First-principles data

Task: estimate the optB86b-vdW result for the (001) surface of B19 WIr in Pmma (19.4 Å film).
Answer: calculated VBM–CBM gap 0.0 eV

Q: What does GGA-PBE give for Ge in P43212?
A: The calculated VBM–CBM gap is 0.4 eV.

Task: estimate the RPBE result for B1 yttrium mononitride.
Answer: calculated VBM–CBM gap 0.2 eV
In the lab, YN (Fm-3m) shows a band gap of 1.5 eV.

Task: estimate the GGA-PBE result for a (110) slab of B2 CoFe (12.1 Å thick layer).
Answer: calculated VBM–CBM gap 0.0 eV
In experiments on bulk CoFe (phase not stated), the band gap is 0 eV (metallic, no gap).